At the DFT-r2SCAN level, the barium palladium germanide BaPd₄Ge [#12] shows an interband ε2 (0.5 eV) of 58, an interband ε2 (0.75 eV) of 36, an interband ε2 (1 eV) of 32, an interband ε2 (1.25 eV) of 26, an interband ε2 (1.5 eV) of 19 and an interband ε2 (2 eV) of 15.
At the DFT-r2SCAN level, Fe₂YB₂C [#139] shows an interband ε2 (0.5 eV) of 71, an interband ε2 (0.75 eV) of 38, an interband ε2 (1 eV) of 29, an interband ε2 (1.25 eV) of 19, an interband ε2 (1.5 eV) of 19 and an interband ε2 (2 eV) of 20.
According to DFT-r2SCAN, the strontium ytterbium fluoride Sr₄YbF₁₀ [#139] has an interband ε2 (3 eV) of 0.00 and an interband ε2 (5 eV) of 0.10.
At the DFT-r2SCAN level, iridium(VI) oxide (IrO₃) [#167] shows an interband ε2 (3 eV) of 5.8 and an interband ε2 (5 eV) of 4.1.
According to r²SCAN+rVV10, the gallium molybdenum telluride GaMo₃Te₃ [#176] has an interband ε2 (3 eV) of 20 and an interband ε2 (5 eV) of 14.
At the DFT-r2SCAN level, the Sc-Ag-Ga compound Sc₅AgGa₄ [#123] shows an interband ε2 (0.5 eV) of 33, an interband ε2 (0.75 eV) of 30, an interband ε2 (1 eV) of 33, an interband ε2 (1.25 eV) of 42, an interband ε2 (1.5 eV) of 35 and an interband ε2 (2 eV) of 22.
At the DFT-r2SCAN level, the Ta-Pd-Cu compound TaPd₂Cu [#139] shows an interband ε2 (3 eV) of 21 and an interband ε2 (5 eV) of 11.
At the DFT-r2SCAN level, the V-Au-Ga compound V₂AuGa [#129] shows an interband ε2 (3 eV) of 21 and an interband ε2 (5 eV) of 8.9.
At the DFT-r2SCAN level, the scandium nickel antimonide ScNi₄Sb [#216] shows an interband ε2 (0.5 eV) of 69, an interband ε2 (0.75 eV) of 28, an interband ε2 (1 eV) of 28, an interband ε2 (1.25 eV) of 55, an interband ε2 (1.5 eV) of 42 and an interband ε2 (2 eV) of 36.
At the DFT-r2SCAN level, the yttrium magnesium carbide Y₂MgC [#194] shows an interband ε2 (3 eV) of 7.2 and an interband ε2 (5 eV) of 5.3.
According to DFT-r2SCAN, the palladium silver phosphide Pd₆Ag₂P [#225] has an interband ε2 (3 eV) of 11 and an interband ε2 (5 eV) of 5.1.
According to DFT-r2SCAN, half-Heusler RhMnSb has an interband ε2 (0.5 eV) of 33, an interband ε2 (0.75 eV) of 18, an interband ε2 (1 eV) of 5.6, an interband ε2 (1.25 eV) of 4.1, an interband ε2 (1.5 eV) of 4.3 and an interband ε2 (2 eV) of 10.
At the DFT-r2SCAN level, the Dy-Mg compound DyMg₃ [#225] shows an interband ε2 (3 eV) of 14 and an interband ε2 (5 eV) of 3.9.
At the DFT-r2SCAN level, the La-Pd-Ag compound La₂Pd₃Ag₆ [#189] shows an interband ε2 (3 eV) of 11 and an interband ε2 (5 eV) of 5.5.
At the DFT-r2SCAN level, the Rh-Pt compound Rh₆Pt [#12] shows an interband ε2 (3 eV) of 15 and an interband ε2 (5 eV) of 4.0.
According to DFT-r2SCAN, the iron rhodium gallium silicide Fe₄Rh₂GaSi [#115] has an interband ε2 (0.5 eV) of 38, an interband ε2 (0.75 eV) of 19, an interband ε2 (1 eV) of 18, an interband ε2 (1.25 eV) of 17, an interband ε2 (1.5 eV) of 29 and an interband ε2 (2 eV) of 24.